First-principles data

Within LDA, wurtzite SiC (started as wurtzite) (remark: doubtful: it includes the strain energy of another functional's geometry) is found to have an energy relative to zinc blende of 2.36 meV per atom.